Computed values

Compound & Space group & experiment & Functional & Result \\
\hline
NaScBr4 & P2/c & - & r2SCAN & E_f -1.9 eV/atom \\
Be3P2 & I-42d & - & r2SCAN & volume 13 Å3/atom \\
TiFeCoAl & F-43m & - & r2SCAN & net spin moment 0.0 μ_B/atom \\
hexagonal LaPtCu & P6_3/mmc & - & PBEsol, Reuss's bound at 300 K & B_R (300 K, PBEsol) 88.9 GPa \\
KRuO3 & R-3m & - & r2SCAN & volume 14 Å3/atom \\
BaMg5Sb4 & I-4m2 & - & r2SCAN+rVV10 & net spin moment 0.0 μ_B/atom \\
KGeCl3 & P213 & - & r2SCAN+rVV10 & net spin moment 0.0 μ_B/atom \\
orthorhombic TbNiGa & Pnma & - & PBE & shear elastic modulus 24.5 GPa; tensile modulus 67 GPa \\
Tl3VS4 & I-43m & band gap 1.8 eV & HSE06 & calculated minimum direct band gap 2.73 eV \\
tetragonal Hf4NiCu & I422 & - & r2SCAN & shear elastic modulus 16.9 GPa; tensile modulus 49 GPa \\
Sr2GaSbO6 & P21/c & - & PBE & net spin moment 0.0 μ_B/atom \\
monoclinic CaFeO(PO4) & C2/c & - & HSE06 & calculated VBM–CBM gap 3.4 eV \\